Simulation summary

Within r2SCAN+rVV10, the band of the O-H stretch of OH bonded to Si (one mode per cell) at the reacting site after the step O-HfI3* + H2S → O-HfI2(SH)* + HI (earlier: HfI4 binds at O-H and loses I as HI) on α-cristobalite SiO2(101) with 4.9 single silanols per nm² (1.6 nm² cell) (remark: not checked against measurements; the product may have lower forms) is found to have an infrared intensity (per cell, field normal to the surface) of 3.5 km/mol.
The band of the Si-Cl stretch of Cl bonded to Si (one mode per cell) at the reacting site before the step Cl* + H* → HCl(g) (at the two atoms of one dimer (Si-Cl and C-H)) on otherwise pristine 2×1-reconstructed silicon (001) surface (2.4 nm² cell) was studied in r2SCAN+rVV10 (remark: not checked against measurements), where its infrared intensity (per cell, field normal to the surface) equals 33 km/mol.
The band of the C-H stretch of CH bonded to two C (5 modes per cell) at the reacting site after the step N-H* + SiPh(OMe)3 → N-SiPh(OMe)2* + MeOH on β-Si3N4(0001) with NH2 and NH coverages of 6.0 and 6.0 nm⁻² (1.5 nm² cell) was studied in DFT-PBEsol (remark: not checked against measurements; the product may have lower forms; rough, from few k-points), where its infrared intensity (per cell, summed over both in-plane directions) equals 39 km/mol.